DFT results

compound  system  theory  remark  result
SiO$_2$ (amorphous, OH coverage 4.1 nm⁻²)  reaction (O)2ZrCl2* + H2O → (O)2ZrCl(OH)* + HCl (co-reactant's ligand exchange; following O-H* + ZrCl4 → O-ZrCl3* + HCl and then O-H* + O-ZrCl3* → (O)2ZrCl2* + HCl; the grafted Zr is bonded to two O and one OH of the surface), 1.45 nm² cell  r²SCAN+rVV10  one patch of a glass that a learned potential made  calculated initial band gap E$_g$ of the thin slab with its surface states 5.55 eV; calculated HOMO–LUMO gap of the thin slab at the TS (including surface states) 5.47 eV; calculated post-reaction bandgap of the thin slab with surface states included and any volatile product desorbed 5.92 eV
a shorted capacitor of polar (Pca21) Hf0.5Zr0.5O2 (001) between Pt(110) electrodes  8 cation planes thick, ordered alloy, fcc Pt strained to fit the film, abrupt single-domain model, polarization counted from cubic fluorite  TASK on r²SCAN+rVV10 geometries  not checked against measurements; the electrode is strained by up to 5.7%; an electrode reconstructed  E$_⊥$ in the film (normal to the film plane, negative if opposing P) 4.9 MV/cm
Si(100)-(2×1), with one H on each dimer atom  band of the antisymmetric deformation of CH3 bonded to C (mixed with the antisymmetric deformation of CH3 bonded to O; 4 modes per cell) at the reacting site after the step Si-H* + Hf(MeCp)2Me(OMe) → Si-Hf(MeCp)2(OMe)* + CH4, 1.2 nm² cell  r²SCAN+rVV10  the product may have lower forms  proportion of the band due to the named motion 61 %
adsorbate-free TiN(100)  ordered monolayer of the carboxylic acid C13H23F3O2 (R-COOH → RCOO* + ½ H2, R = 12,12,12-trifluorododecyl), 4.48 molecules per nm², 2 per cell  r²SCAN+rVV10 on rev-vdW-DF2 geometries  this kind of calculation missed its lab check; such changes were mostly too negative  work function shift ΔΦ on coating 1.71 eV